Calculated properties

Task: estimate the LDA result for Bi₈Te₃Se₃ (C2/m).
Answer: volume 31.2 Å³/atom

Task: estimate the GGA-PBEsol result for HfTiNbN₃ (I4mm).
Answer: volume 10.5 Å³/atom